1. palladium platinum gallium silicide (Pd₃Pt₃Ga₂Si) (P-62m): DFT-PBE E_form -0.63 eV/atom
2. Ruddlesden–Popper potassium tetrafluoronickelate(II): DFT-PBE E_form -2.36 eV/atom
3. sodium beryllate (Na₂BeO₂) (Ibam): DFT-PBE E_form -1.87 eV/atom
4. CuFeO(OH)₂F (Cc): r²SCAN+rVV10 E_form -1.41 eV/atom
5. sodium cobalt oxide (Na₃CoO₄) (P-1): DFT-r2SCAN E_form -1.36 eV/atom
6. lutetium actinium oxide (LuAcO₃) (R-3c): DFT-HSE06 E_form -3.53 eV/atom
7. V2Co10PdPt3 (Pmm2): DFT-r2SCAN E_form -0.17 eV/atom
8. strontium manganese oxide (Sr₆Mn₃O₁₁) (Immm): r²SCAN+U E_form -2.77 eV/atom
9. platinum indium gallium oxide (PtIn₆Ga₂O₈) (Fm-3m): r²SCAN+rVV10 E_form -1.71 eV/atom
10. LaPdTl intermetallic (P-62m): DFT-r2SCAN E_form -0.75 eV/atom
11. NaAlC (P63/mmc): DFT-r2SCAN E_form 0.12 eV/atom
12. strontium iron oxide (Sr₃Fe₉O₁₆) (Cm): DFT-r2SCAN E_form -1.87 eV/atom
13. strontium calcium chromium oxide (Sr₂CaCr₂O₅) (Immm): DFT-r2SCAN E_form -2.63 eV/atom
14. cesium zinc phosphide (CsZn₄P₃) (R-3m): r²SCAN+rVV10 E_form -0.38 eV/atom
15. cesium titanium chloride (Cs₂TiCl₄) (Cmcm): DFT-r2SCAN E_form -2.10 eV/atom
16. rutile-type magnesium hydride: DFT-r2SCAN E_form -0.27 eV/atom [experiment: formation enthalpy -74 kJ/mol (298 K)]
17. cadmium vanadium oxide (CdV₂O₅) (Pmmn): r²SCAN+rVV10 E_form -2.35 eV/atom
18. tantalum iron carbide (Ta₃Fe₃C) (Fd-3m): DFT-r2SCAN E_form -0.32 eV/atom
19. Li₂MnTeO₆ (P-31c): DFT-r2SCAN E_form -1.81 eV/atom
20. cobalt hydride (Co₉H) (Immm): DFT-r2SCAN E_form 0.04 eV/atom
21. RbFe₂Cl₂F₅ (I4/mmm): DFT-r2SCAN E_form -2.29 eV/atom
22. ordered Mg₀.₅Cd₀.₅P₄ (P-1): DFT-r2SCAN E_form -0.27 eV/atom
23. cesium lutetium oxide (CsLuO₂) (R-3m): DFT-r2SCAN E_form -2.86 eV/atom
24. palladium platinum zinc antimonide (PdPtZn₂Sb₂) (P-4m2): DFT-r2SCAN E_form -0.32 eV/atom
25. TaCoSi (Pnma): DFT-PBE E_form -0.72 eV/atom
26. rubidium sodium lanthanum antimonide (Rb₂NaLaSb₂) (P-4m2): DFT-r2SCAN E_form -0.87 eV/atom
27. CoCl2 (Cm): r²SCAN+rVV10 E_form -1.03 eV/atom [experiment: CoCl2 (CdCl2 type, R-3m): formation enthalpy -313 kJ/mol]
28. potassium lithium magnesium hydride (K₂Li₂Mg₃H₁₀) (I4/mmm): DFT-PBEsol E_form -0.31 eV/atom
29. PbO (I4/mmm): rev-vdW-DF2 E_form -1.14 eV/atom [experiment: PbO (litharge, tetragonal, B10 type, P4/nmm): formation enthalpy -219.2 kJ/mol, or -1.136 eV/atom (298 K)]
30. Rh2BiSb (Pmn21): DFT-r2SCAN E_form -0.35 eV/atom
31. stillwellite-(Ce) (CeSiBO₅): r²SCAN+U E_form -3.33 eV/atom
32. barium strontium copper oxide (Ba₃SrCuO₅) (Pmmn): DFT-r2SCAN E_form -2.44 eV/atom